{"compound": "substitutional P on one Se site with an adjacent Se vacancy on the opposite side of free-standing monolayer 2H-WSe2", "method": "r2SCAN+rVV10 with spin–orbit coupling", "remark": "such values missed their lab check", "transition level above valence band (+1/0) [eV]": -0.22, "transition level below conduction band (+1/0) [eV]": 1.63, "transition level relative to the vacuum level (+1/0) [eV]": -5.31, "transition level above valence band (0/-1) [eV]": 0.43, "transition level below conduction band (0/-1) [eV]": 0.98, "transition level relative to the vacuum level (0/-1) [eV]": -4.66}
{"compound": "GeAsSe", "space_group": "Pnna", "system": "nitrogen substituting for selenium", "method": "DD-RSH-CAM", "remark": "this method missed its lab check", "transition level above valence band (+1/0) [eV]": 0.52, "transition level below conduction band (+1/0) [eV]": 1.96, "transition level above valence band (0/-1) [eV]": 1.00, "transition level below conduction band (0/-1) [eV]": 1.48}
{"compound": "4H-SiC", "space_group": "P63mc", "system": "Ba on C's site, on the 2b site with 4 Si neighbours at a mean 1.88 Å", "method": "G₀W₀@r2SCAN + r2SCAN relaxation energies", "remark": "the host's gap may be too narrow; not converged with the cell's size; not checked against measurements", "transition level above valence band (-1/-2) [eV]": 2.86}
{"compound": "free-standing 1T-SnS2 monolayer with Be at the Sn site", "method": "r2SCAN+rVV10 with spin–orbit coupling", "remark": "one charge is never the lowest in HSE06 (negative U); such values missed their lab check", "transition level above valence band (0/-1) [eV]": 2.00, "transition level below conduction band (0/-1) [eV]": -0.05, "transition level relative to the vacuum level (0/-1) [eV]": -5.11, "transition level above valence band (-1/-2) [eV]": 1.70, "transition level below conduction band (-1/-2) [eV]": 0.26, "transition level relative to the vacuum level (-1/-2) [eV]": -5.41}